Simulation summary

- NbRhSe$_4$ (Pmn2$_1$, no. 31): r2SCAN+rVV10 nearest-neighbour bond length d(Nb–Se) 2.45 Å, nearest-neighbour bond length d(Rh–Se) 2.48 Å
- Fe$_5$Ni (Cmmm, no. 65): DFT-r2SCAN net spin moment 2.44 μB per atom
- RhAg$_2$Zn$_3$ (Cmmm, no. 65): DFT-r2SCAN density of states at the Fermi level 0.27 per eV per atom
- USe2Br2 (P-1): r2SCAN+rVV10 electron effective mass in a direction tilted 6 degrees from the a axis 16 m_e, electron effective mass in a direction tilted 15 degrees from the perpendicular to the ab plane 41 m_e
- Sr2Al (I4/mmm): DFT-r2SCAN heat of formation -0.10 eV/atom
- Zr$_3$TiPd$_2$ (P4mm, no. 99): DFT-r2SCAN mean Zr Bader volume 17.8 Å3, mean Ti Bader volume 13.2 Å3, mean Pd Bader volume 23.0 Å3
- Zr5VFe4 (P4/mmm): DFT-r2SCAN nearest-neighbour bond length d(Zr–Fe) 2.74 Å, nearest-neighbour bond length d(Zr–V) 2.90 Å
- Rb$_4$H$_3$Cl (Cmmm, no. 65): r2SCAN+rVV10 c-axis hole mass m$_h$,c 1.3 m_e, hole effective mass along the a axis 1.5 m_e, hole mass along the b-axis 1.5 m_e
- FrMnAs (P4/nmm, no. 129): r2SCAN+rVV10 average Bader charge of Fr 0.67 e, average Bader charge of Mn 0.81 e, average Bader charge of As -1.48 e
- KNdTe4 (P4/nbm): r2SCAN+rVV10 occupied Te 5p band center relative to the valence band maximum -2.87 eV
- AgAl6 (R-3m): DFT-r2SCAN density of states at the Fermi level 0.31 per eV per atom
- AgTaF$_6$ (P$\bar{3}$1c, no. 163): DFT-r2SCAN electron effective mass m* 4.50 m_e
- chalcopyrite BeGeAs$_2$: DFT-r2SCAN heat of formation -0.24 eV/atom
- rhombohedral B4C (R-3m): DFT-r2SCAN heat of formation -0.05 eV/atom [experimental value: formation enthalpy -17.1 kcal/mol (298 K)]
- Li$_2$MnUSe$_4$ (P2/m, no. 10): DFT-r2SCAN hole mass along the b-axis 0.64 m_e, m$_h$* along [101] 9.9 m_e
- NaPb$_2$PuCl$_8$ (P2/m, no. 10): DFT-HSE06 calculated min. direct gap 3.45 eV
- SrVO$_2$(SeO$_3$)F (Pbca, no. 61): r2SCAN shifted to the HSE06 gap real part of the refractive index for E ∥ a at 589 nm 1.94, RI at 589 nm (along b) 2.09, refractive index at 589 nm for light polarized along c 1.89
- C10H2F4O2S (P-1): r2SCAN+rVV10 m$_e$* (7° from [1$\bar{1}$$\bar{1}$]) 0.76 m_e, m$_e$* at 27° from the (100) plane normal 0.95 m_e, m$_e$* (9° from [1$\bar{1}$1]) 4.1 m_e
- Na$_3$Li$_3$HgCl$_8$ (R$\bar{3}$m, no. 166): DFT-r2SCAN calculated minimum direct band gap with spin-orbit coupling 3.02 eV
- MnPtO$_4$ (P2$_1$/c, no. 14): r2SCAN+U energy above the ground-state hull 6 meV atom⁻¹, density ρ 8.70 g cm⁻³, SOC-corrected formation energy -1.289 eV/atom
- Ti$_3$Ni$_2$Rh (P4/mmm, no. 123): DFT-r2SCAN density of states at the Fermi level 0.85 per eV per atom
- Sc$_8$MgIr$_2$ (C2/m, no. 12): DFT-r2SCAN Fermi-level DOS including spin-orbit effects 0.87 per eV per atom, E$_{coh}$ with spin-orbit coupling 4.68 eV/atom
- MgZn$_3$Al (P2$_1$/m, no. 11): DFT-r2SCAN average Bader charge of Mg 1.55 e, average Bader charge of Zn -0.71 e, average Bader charge of Al 0.58 e
- ScCo6Zn6 (Immm): DFT-r2SCAN worst-axis resistivity scaling figure of merit ρ$_0$ × λ 21.8 ×10⁻¹⁶ Ω m², charge-current spin polarization P$_j$ 76 %
- FeIn$_2$O$_4$ (I4$_1$/amd, no. 141): r2SCAN+U average Bader charge of Fe 1.45 e, average Bader charge of In 1.92 e, average Bader charge of O -1.32 e
- C$_5$H$_5$N$_6$NaO (P2$_1$/c, no. 14): r2SCAN+rVV10 sodium electric field gradient (V$_{zz}$) 1.19 ×10²¹ V/m², sodium electric field gradient (EFG) asymmetry parameter 0.86, Na quadrupolar coupling constant C$_Q$ (absolute value) 2.98 MHz, highest zero-field quadrupole resonance frequency of the Na nuclei 1.66 MHz, oxygen electric field gradient (V$_{zz}$) -14.1 ×10²¹ V/m², oxygen electric field gradient (EFG) asymmetry parameter 0.84
- Rb$_3$K$_2$InBr$_6$ (C2/m, no. 12): r2SCAN+rVV10 volume 37.6 Å^3/atom
- Cs3TlV2O8 (P-3m1): r2SCAN with spin–orbit coupling SOC-induced valence-band spin splitting 0.00 meV, k-linear spin-splitting coefficient of the valence band 0.00 eV Å, SOC-induced conduction-band spin splitting 0.00 meV, spin-splitting coefficient α for conduction electrons 0.00 eV Å
- Mg$_2$RhO$_2$(BO$_3$) (Pbam, no. 55): r2SCAN shifted to the HSE06 gap zero-frequency electronic refractive index 1.97, optical dielectric constant 3.87, refractive index at 589 nm 2.02, long-wavelength refractive-index anisotropy 0.124, birefringence Δn at 589 nm 0.156, V-number 25
- Mg$_4$Ga$_2$Sn$_3$ (P$\bar{1}$, no. 2): DFT-r2SCAN gallium electric field gradient (V$_{zz}$) -3.78 ×10²¹ V/m², gallium electric field gradient (EFG) asymmetry parameter 0.48, Ga quadrupolar coupling constant C$_Q$ (absolute value) 15.6 MHz, highest zero-field quadrupole resonance frequency of the Ga nuclei 8.11 MHz
- Cu$_4$GeP$_{10}$ (R3m, no. 160): DFT-r2SCAN germanium electric field gradient (V$_{zz}$) -6.05 ×10²¹ V/m², germanium electric field gradient (EFG) asymmetry parameter 0.00, Ge quadrupolar coupling constant C$_Q$ (absolute value) 28.7 MHz, highest zero-field quadrupole resonance frequency of the Ge nuclei 4.78 MHz
- RbNaRe$_2$O$_8$ (C2/m, no. 12): DFT-r2SCAN nearest-neighbour bond length d(Re–O) 1.73 Å, nearest-neighbour bond length d(Na–O) 2.48 Å, nearest-neighbour bond length d(Rb–O) 2.81 Å